Simulation summary

Formula & Symmetry & Case & Functional & Remark & Result \\
\hline
Br6 Cu2 Re1 & - & nanosheet & DFT (r2SCAN) & - & highest spin magnetic moment among all atomic sites 2.211 μB \\
Sr2CoReO6 & I4/m & - & DFT-PBE & not the ground state & highest spin magnetic moment among all atomic sites 2.354 μB \\
Co2 Fe3 Ni1 & P4/mmm & +3% [001] uniaxial strain, lateral dimensions fixed & DFT (LDA) & - & highest spin magnetic moment among all atomic sites 2.597 μB; E_strain 7.320 meV per atom; uniaxial normal stress (compression negative) 7.350 GPa \\
CsSc2CrF10 & Pmma & - & PBE+U & - & highest spin magnetic moment among all atomic sites 2.910 μB \\